First-principles data

formula & space group & case & theory & magnetic moment [μB per atom] \\
\hline
Fe2Co4InSi & R-3m & - & PBEsol & 1.3 \\
Nb$_2$Co$_2$O$_7$ & C2/c & - & PBE+U & 0.0 \\
MnCuO$_2$ & P$\bar{1}$ & +3% biaxial strain in the (001) plane & PBEsol & 0.0 \\
MoVTe4 & P-6m2 & -1.5% biaxial strain in the (0001) plane & r2SCAN & 0.2 \\
Ba2ZrRuO6 & Fm-3m & -3% biaxial strain in the (001) plane & PBEsol & 0.2 \\
GeMnO$_3$ & R$\bar{3}$ & on the lattice of GeTiO3 & LDA+U & 0.6 \\
MoCl3 & - & sheet, +2.4% biaxial strain in its plane & PBE & 0.0 \\
Co$_3$FeGdC & P6/mmm & - & PBE+U & 0.5 \\
FeCrAs$_2$ & P$\bar{3}$m1 & +1.5% biaxial strain in the (0001) plane, other dimensions held & PBE & 0.6 \\
VTiS$_4$ & - & two-dimensional crystal, on the lattice of HfVS4 & PBE & 0.2 \\
CuNiMn$_2$Sb$_2$ & R3m & +1.6% uniaxial strain along [0001], other dimensions held & PBEsol & 1.4 \\
KFeTe2 & C2/c & +3% biaxial strain in the (010) plane, other dimensions held & PBE & 0.0 \\